First-principles data

(0001)-oriented crystalline SiO₂ (α-quartz) with 9.7 geminal surface hydroxyls per nm², O atom (bonded to O and Si of the surface) of reacted atomic O (turned into HO2 (with OH from the slab, on Si)), areal coverage of 0.70 per square nanometer; r2SCAN+rVV10 (remark: other products may be lower); bond length O-O (to the surface): 1.46 Å; bond length O-Si (to the surface): 1.65 Å; height above the adsorbate-free surface's top heavy atom: 0.4 Å
amorphous In-Ga-Zn-O (In:Ga:Zn = 2:2:1), Ga atom (bonded to 4 O; 2.51 Å from the defect) at interstitial H (charge -1; as a hydroxyl; nearest metals Ga at 2.5 Å, In at 2.7 Å, Ga at 3.2 Å, In at 3.2 Å and Ga at 3.5 Å); LAK on r2SCAN geometries (remark: such values missed their lab check; a learned potential made the glass; it may ionize in a larger cell; metals trap two of the electrons, and in HSE06 such forms are almost never as stable as charge +1; includes a lasting rearrangement of the glass); quadrupole coupling C_Q of ⁷¹Ga: 18.0 MHz
Mo (molybdenum), substitutional Au impurity; RPBE (remark: the same calculation in PBEsol missed its lab check); isotropic principal value of the elastic dipole (positive if it expands the crystal): 3.1 eV
aqueous [Co(OH)(H2O)5]²⁺, octahedral, singlet; ωB97M-V/SMD//B3LYP-D4 with no outer waters; Wiberg bond order from Co to hydroxide: 0.62; lowest Wiberg bond order from Co to water: 0.24; highest Wiberg bond order from Co to water: 0.34
amorphous-phase Ta₂O₅, one Ar atom; transition-state theory on r2SCAN on r2SCAN+rVV10 geometries (remark: not checked against measurements; a learned potential made the glass; uncertain by an order of magnitude or more; a real film may be far more permeable; in some cells one of the path's saddles is unconfirmed, so the barrier may be too low); log10 of the permeability in mol/(m s Pa) (dilute gas, 25 °C, median over 5 cells): -75.0; log10 of the permeability in mol/(m s Pa) (dilute gas, 200 °C, median over 5 cells): -52.6; log10 of the permeability in mol/(m s Pa) (dilute gas, 400 °C, median over 5 cells): -41.2
the reaction Me-amd* + CH3OH* → HMe-amd* + CH3O* on Ir(111), HMe-amd: N,N'-dimethylacetamidine, Me-amd: N,N'-dimethylacetamidinate; RPBE//rev-vdW-DF2 (remark: not checked against measurements); reaction energy (each species adsorbed separately): 0.81 eV
HfO₂ in the orthorhombic Pbcn structure with 3.12% Gd and 3.12% Ta substitution on the cation sublattice, relaxed lattice parameters and positions (zero stress), one Hf₃₀GdTaO₆₄ SQS, no configurational averaging; LDA (remark: not checked against measurements); shortest edge of the pseudocubic cell: 4.897 Å; middle edge of the pseudocubic cell: 5.149 Å; longest edge of the pseudocubic cell: 5.638 Å
ferroelectric t-PbTiO₃(001) (P4mm) between (001)-oriented platinum plates with no voltage across them, 17 cation planes thick, ending in PbO, fcc Pt strained to fit the film, single domain, with Ba in place of all the outermost cations at its top interface, polarized toward the top interface; TASK on r2SCAN+rVV10 geometries (remark: not checked against measurements; carriers spilled into the film in r2SCAN+rVV10, so barriers and fields reflect a pinned band edge, not the interface); shift of the top interface's electron barrier from the stoichiometric interface's: -1.09 eV
bare Cu2O(111), ordered monolayer of the phosphonic acid C2H7O3P (R-PO(OH)2 → RPO3H* + H*, R = ethyl, H* on a surface anion), 4.84 molecules per nm², 3 per cell; BEEF-vdW on rev-vdW-DF2 geometries (remark: not checked against measurements; a non-stoichiometric surface may be more stable; not every molecule is bonded to the surface; protons moved, so the layer isn't quite the equation's product; includes a rearrangement of the surface); reaction energy per molecule (from the uncoated surface and the gas, negative if favourable): -1.59 eV
adsorbate layer of NH on NiAl(100) with Al termination, 1.0 nm² of surface per periodic cell; optB88-vdW//rev-vdW-DF2 (remark: not checked against measurements; the surface itself rearranges; lies above a mixture of thinner and denser layers in rev-vdW-DF2; may be far too high, as forms that rebuild the surface were set aside); mean formation energy per adsorbate (10.0 per nm², against NH3(g) and H2(g)): -1.25 eV
oxidation of the Ge–Si bond in the SiGe cluster model Ge(SiH₃)₂F-SiH₃ by HO₂⁻ in water, extra explicit H2O: 3, etchant: 1 mol/L, reaction type: multistep oxidation; ωB97M-V/C-PCM//B3LYP-D4 (remark: this method missed its lab check; ωB97M-V's barriers for Ge and SiGe are far above those from measured etch rates); Gibbs energy barrier at 25 °C (largest rise from the reactants or any minimum reached first, even off the path): 33.6 kJ/mol; log10 of the Eyring rate per bond in s⁻¹ (25 °C, 1 mol/L of etchant): 6.9
clean dimer-reconstructed Si(001)-2×1, four dimers per supercell, reaction SiH2Cl2(g) → SiHCl2* + H* (dissociative adsorption) at the two atoms of one dimer (bare Si and bare Si), cell cross-section 1.18 nm² parallel to the surface; r2SCAN+rVV10; zero-point correction to the activation barrier (from the adsorbed state): -0.03 eV; zero-point correction to the transition-state energy (relative to the separated reactants): -0.01 eV; zero-point correction to the adsorption energy before reaction: 0.02 eV; zero-point correction to the reaction energy (from the separated reactants to the product): 0.02 eV
the Al vacancy on Ca-terminated C15 Al2Ca(311), ideal cut, lowest-energy termination; PBEsol (remark: not checked against measurements; this ideal face wouldn't be stable in equilibrium); effective formation energy (against the bulk, stoichiometric crystal at 300 °C): 0.23 eV
amorphous In-Ga-Zn-O (In:Ga:Zn = 10:1:1), O atom (bonded to 4 In; 3.25 Å from the defect) at an O vacancy holding one H (charge +1; as H on metal; the missing O was bonded to 2 In, 1 Ga and 1 Zn; nearest metals In at 2.1 Å, Zn at 2.2 Å, In at 2.2 Å, Ga at 2.4 Å and In at 3.6 Å); LAK on r2SCAN geometries (remark: such values missed their lab check; a learned potential made the glass); quadrupole coupling C_Q of ¹⁷O: -2.87 MHz
reaction Ru(EtCp)2(g) + SiH3N(CH3)2(g) → RuSi(s) + 2 cyclo[C(CHCH3)CHCHCHCH](g) + CH3NCH2(g) + 3 H2(g); optB88-vdW//rev-vdW-DF2 (remark: this method missed its lab check, putting depositions too far uphill); electronic reaction energy: 2.64 eV; reaction free energy with each gas at 1 bar (200 °C): -0.67 eV; reaction free energy with each gas at 1 bar (300 °C): -1.24 eV; reaction free energy with each gas at 1 bar (400 °C): -1.82 eV
CaF2(111), reaction Ca* + 2 F* + 2 HCl(g) → Ca vacancy + CaCl2(g) + 2 HF(g) at a top Ca atom (originally bonded to 7 F), 1.52 nm² cell; rev-vdW-DF2//r2SCAN+rVV10 (remark: r2SCAN+rVV10 missed its lab check on which materials etch); overall reaction energy per atom removed: 5.66 eV